DFT results

We ran r²SCAN on a film, in (001) orientation, of InAg<sub>2</sub> (approximately 12 Å in thickness, {0001}-oriented in the parent hexagonal frame, gallium in place of the outermost indium) and found that its electron work function is 4.40 eV. We ran r²SCAN on a neutral iron vacancy in CoFeTi<sub>2</sub>Sb<sub>2</sub> [No. 122] (24-atom cell, μ<sub>i</sub> = μ<sub>i</sub>(pure element)) and found that its formation energy is 0.41 eV.